First-principles data

SOGGA gives ZnCdHg3S2Te3 (space group Pm) (+1% biaxial strain in the (001) plane, other dimensions held) a computed bandgap energy of 0.0 eV.

r2SCAN+rVV10 gives Nb₂Sn₃SSe₉ (space group P3m1) (+4.5% biaxial strain in the (0001) plane) a strain perpendicular to the (0001) plane of -3.344 %.

HSE06 hybrid DFT predicts that Ag2CrS2F (space group P-3m1) (spins up-up-down-down) has a largest single-site spin moment (m_max) of 2.974 Bohr magnetons and a ΔE relative to the FM-initialised state of 31.33 meV per Cr atom.

r2SCAN meta-GGA gives TiPd2Ag4 (space group C2/m) (at 10 GPa) an atomic volume of 15 Å3/atom.

GGA-PBEsol predicts that the lead titanium oxide Pb₂Ti₃O₈ (space group C2/m) has an atomic volume of 14 Å3/atom.

PBEsol+D3 gives the indium aluminum antimonide In₆AlSb₇ (space group R3m) (+2% uniaxial strain along [0001]) an atomic volume of 34 Å3/atom.

r2SCAN meta-GGA gives FeCoPt₄Ni₄ intermetallic (space group P4mm) a computed bandgap energy of 0.0 eV.

r2SCAN+rVV10 gives the hafnium zirconium oxide HfZr₃O₈ (space group P1) (+0.75% biaxial strain in the (001) plane) (remark: doubtful) a m_e* of 1.90 m₀.

DD-r2SCANH gives NaC₉H₇O₇ (space group P1̄) a computed direct band gap of 6.296 eV.

HISS gives 1T-NbTe2 (space group P-3m1) (-0.8% uniaxial strain along [11-20]) a computed bandgap energy of 0.0 eV. In the lab, unstrained NbTe2 (C2/m) shows a band gap of 0 eV (a metal, no gap).

rev-vdW-DF2 predicts that the silver tungsten bromide Ag₂WBr₆ (space group R3̄) (+1.5% biaxial strain in the (0001) plane, other dimensions held) has a reflectance (589 nm) of 13.33 %, a n(589 nm) of 2.030, a 589 nm extinction coefficient of 0.434, a n(193 nm) of 2.163 and a 193 nm extinction coefficient of 1.225.

PBEsol+DMFT predicts that the chromium molybdenum vanadium nitride Cr₂MoVN₄ (space group P6̄m2) (P-6m2 order with 9% unlike pairs) has a largest screened d-shell local moment in the paramagnetic phase of 0.578 Bohr magnetons, a highest instantaneous on-site magnetic moment of the d electrons of 1.984 Bohr magnetons and a quasi-particle mass in units of the bare band mass of 1.453.

HSE06 hybrid DFT predicts that CaS₂ (calcium disulfide) (space group Pna2₁) has a computed bandgap energy of 3.3 eV.

HSE06 hybrid DFT predicts that UPdSb2 (space group P4/nmm) (+1% biaxial strain in the (001) plane) has a magnetic moment of 0.0 Bohr magnetons per atom.

r2SCAN meta-GGA predicts that WTa₆ intermetallic (space group I4/mmm) has a density ρ of 16.96 g/cm3, an average nearest-neighbour interatomic distance of 2.833 Å, a cell parameter a of 3.278 Å, a unit-cell edge length c of 23.13 Å and a mean bond length between the Ta site and its 8 nearest neighbours of 2.854 Å.

GGA-PBEsol predicts that the lutetium manganese selenide LuMn₆Se₈ (space group Fm3̄m) (+2% uniaxial strain along [111]) (remark: not the ground state) has a cell parameter a of 11.91 Å, a density ρ of 4.473 g/cm3, an average nearest-neighbour interatomic distance of 2.509 Å, a shortest Se–neighbor distance in the first coordination shell of 2.469 Å, a distance from Se to its farthest first-shell neighbor of 2.498 Å and a ⟨ε_⊥⟩ of -0.809 %.

rev-vdW-DF2 predicts that the potassium iron oxide KFeO₃ (space group Pm3̄m) has a D(E) averaged from about 0.2 eV below to about 0.2 eV above E_F of 0.379 states/eV per atom, a spin polarization around the Fermi energy of -49.26 % and a largest single-site spin moment (m_max) of 2.493 Bohr magnetons.

SOGGA predicts that columbite-type tin dioxide (-1.5% biaxial strain in the (100) plane) has a hole effective mass (harmonic mean over directions) of 1.381 m₀, a 50th-percentile optical transition energy of 8.447 eV, an elastic strain energy of 3.808 meV/atom and an average in-plane normal stress (+ tensile, − compressive) of -3.238 GPa.

HSE06 hybrid DFT predicts that FeVSb2O8F2 (space group P-1) has a largest single-site spin moment (m_max) of 2.807 Bohr magnetons.

PBEsol+DMFT gives Fe₅Ni₇ intermetallic (space group C2/m) a largest screened d-shell local moment in the paramagnetic phase of 2.172 Bohr magnetons and a highest instantaneous on-site magnetic moment of the d electrons of 2.542 Bohr magnetons.

PET-OMat-S+D3(BJ) (machine-learned potential) predicts that Ba4PbSeI2 (space group P2/m) (-4.5% biaxial strain in the (001) plane) has an atomic volume of 41 Å3/atom.

r2SCAN meta-GGA gives Sc₂Ru₄GaIn intermetallic (space group P4/mmm) an atomic volume of 16 Å3/atom.

DFT-LDA predicts that the manganese iridium oxide MnIrO₄ (space group Pmc2₁) (remark: doubtful: differences from other cells or methods may come from unequal k-meshes, smearings or other settings) has a spin polarization around the Fermi energy of 18.05 %.

evGW0@r2SCAN gives SnIBr₂ (space group C2/m) a computed bandgap energy of 4.5 eV.